Simulation summary

Crystal & Space group & System & Functional & Result \\
\hline
SnTiS$_{2}$Se$_{2}$ & Cm & -2.4% [010] uniaxial strain & optB86b-vdW & N(E) within ~0.2 eV of E$_{F}$ 0.202 states/eV per atom \\
PbRhO3 & P63/mmc & on the lattice of BaRhO3 & MS-B86bl & N(E) within ~0.2 eV of E$_{F}$ 0.531 states/eV per atom \\
Rh3ReAs4 & Pm & - & HSEsol & N(E) within ~0.2 eV of E$_{F}$ 0.374 states/eV per atom \\
TiAuAl & P63/mmc & +1.5% biaxial strain in the (10-10) plane, other dimensions held & MS-PBEl & N(E) within ~0.2 eV of E$_{F}$ 0.881 states/eV per atom; ΔE vs. the undeformed cell 6.809 meV/atom; half-trace of the in-plane stress tensor (compression negative) 4.418 GPa \\